Simulation summary

| Formula | System | Method | Remark | O 1s binding energy (referenced to the vacuum level of the adsorbate-free surface, calibrated to one measured line) [eV] | E_B(O 1s) − E_B(substrate O 1s) [eV] |
|---|---|---|---|---|---|
| OH-terminated α-cristobalite SiO₂(101) bearing 4.9 single Si–OH groups per square nanometer | surface O atom (bonded to H and Si, and to Hf of the adsorbate; level with the adsorbate-free surface's top heavy atom) beside the adsorbed product of the step O-H* + HfCp(NMe2)3 → O-Hf(NMe2)3* + CpH, adsorbate coverage of 0.61 per nm² | HSE06 ΔSCF on r²SCAN+rVV10 geometries | its lab check passed, but had no case like this; the product may have lower forms | 538.97 | 1.01 |